Simulation summary

At the r2SCAN level, an excess nitrogen atom in a-Ru₇₂B₂₈ (in one cell, at the highest saddle of the easiest endless path, with nearby atoms Ru 1.88, Ru 1.90, Ru 1.93, Ru 1.97, Ru 2.32 Å away, without zero-point energy) (remark: not checked against measurements; for H in metallic glasses such barriers are mostly above the measured ones; a learned potential made the glass) shows a permeation activation energy E_P per atom with respect to N₂ gas of 2.06 eV and an activation energy of the diffusion coefficient of 1.70 eV.
According to PBEsol on rescaled r2SCAN geometries, an excess fluorine atom in a-Ru₈₀P₂₀ (average over simulation cells, zero-point energy not included) (remark: not checked against measurements; leaves out a cell with no converged saddle; for H in metallic glasses such barriers are mostly above the measured ones; a learned potential made the glass) has a permeation activation energy E_P per atom with respect to F₂ gas of 1.34 eV.
At the PBEsol on rescaled r2SCAN geometries level, an excess oxygen atom in a-Ti₆₀Ni₄₀ (in one cell, at the highest saddle of the easiest endless path, with nearby atoms Ti 1.93, Ni 1.96, Ti 1.97, Ti 2.08 Å away, without zero-point energy) (remark: not checked against measurements; for H in metallic glasses such barriers are mostly above the measured ones; a learned potential made the glass) shows a per-atom permeation barrier with respect to gaseous triplet O₂ of -3.80 eV and an activation energy of the diffusion coefficient of 1.91 eV.
At the r2SCAN level, an excess chlorine atom in a-Ir₄₅Ta₅₅ (one periodic cell, bottleneck saddle of the easiest infinite path, local environment Ir (2.27 Å), Ta (2.31, 2.34, 2.40, 2.49, 2.90 Å), ZPE-uncorrected) (remark: not checked against measurements; for H in metallic glasses such barriers are mostly above the measured ones; a learned potential made the glass) shows a permeation activation energy E_P per atom with respect to Cl₂ gas of 3.55 eV.
At the r2SCAN level, an excess hydrogen atom in a-W₄N (highest transition state along the easiest infinite diffusion path in a single cell, W neighbor distances 1.76/1.77/1.79 Å, no ZPVE) (remark: not checked against measurements; for H in metallic glasses such barriers are mostly above the measured ones; a learned potential made the glass) shows a permeation activation energy E_P per atom with respect to H₂ gas of 0.82 eV and an activation energy of the diffusion coefficient of 1.07 eV.